Computed values

Sn2AlNbO6 [Pmm2], on the lattice of Pb2AlNbO6 by r2SCAN+rVV10 -> calculated direct gap E_g,dir 1.548 eV
HfSn3O8 [P-4m2], -1.5% uniaxial strain along [001], other dimensions held by optB88-vdW -> calculated direct gap E_g,dir 2.108 eV
ordered In0.8Al0.2P0.6Sb0.4 [Imm2], at 2 GPa by HSE06 hybrid DFT -> calculated direct gap E_g,dir 0.873 eV
wurtzite BeO [P63mc], -2.25% uniaxial strain along [0001], other dimensions held by HSE06 hybrid DFT -> calculated direct gap E_g,dir 9.700 eV; vs experiment: unstrained BeO (P63mc): band gap 10.4 eV
GeSiC2 [P-4m2], at 8 GPa by GW (G0W0@r2SCAN) -> calculated direct gap E_g,dir 2.805 eV
La3Si2N3O4 [I-4m2] by HSE06 hybrid DFT -> calculated direct gap E_g,dir 3.005 eV, hole effective mass (harmonic mean over directions) 1.018 m₀
GaAlN2 [P4/nmm] by DFT-LDA -> calculated direct gap E_g,dir 2.154 eV
GaLiCs2Cl6 [P-3m1] by HSE06 hybrid DFT -> calculated direct gap E_g,dir 4.935 eV
NaKCs2OI2 [Immm], +2.4% biaxial strain in the (001) plane, other dimensions held by B3LYP+SOC -> calculated direct gap E_g,dir 3.028 eV
AlCdAsS [R3m], on the lattice of CdGaAsS by SOGGA11-X -> calculated direct gap E_g,dir 3.828 eV
GaPSe4 [P-42c], at 1.5 GPa by r2SCAN+D3(BJ) -> calculated direct gap E_g,dir 1.588 eV
Sr2CAs2ClBr [Cm], -1.5% uniaxial strain along [010] by r2SCAN meta-GGA -> calculated direct gap E_g,dir 1.601 eV
Cu2ScYO4 [P-3m1] by HSE06 hybrid DFT -> calculated direct gap E_g,dir 3.861 eV
ZnBaO2 [Cmcm] by r2SCANh -> calculated direct gap E_g,dir 3.683 eV
GaRb3H6 [Fm-3m] by HSE06 hybrid DFT -> calculated direct gap E_g,dir 3.150 eV
GeSb4Se7 [P-3m1] by r2SCAN+rVV10 -> calculated direct gap E_g,dir 0.217 eV